PBEsol gives YMn2Ga2C in P4/mmm (-2% uniaxial strain along [100]) a net spin moment of 0.28 Bohr magnetons per atom.
PBEsol predicts that LuYLi6As4 in C2/m (+1% (100) biaxial strain) has an elastic strain energy of 1.522 meV/atom and a half-trace of the in-plane stress tensor (compression negative) of 1.437 GPa.
PBEsol+D3(BJ) predicts that ordered In0.25Al0.75 in Cmmm has a V/N of 17.9 Å³/atom.
PBEsol predicts that AlTi5 in Cmmm has an electronic density of states near the Fermi level (within about 0.2 eV) of 1.263 states/eV per atom, an isotropically averaged Drude plasma energy of 3.038 eV and a directionally averaged resistivity–mean free path product of 11.59 10⁻¹⁶ Ω m².